[G₀W₀@r2SCAN] cristobalite silicon dioxide (#92): theoretical Eg^dir (G0W0+SOC) = 9.59 eV, smallest vertical gap minus band gap by single-shot GW including spin-orbit effects = 0.00 eV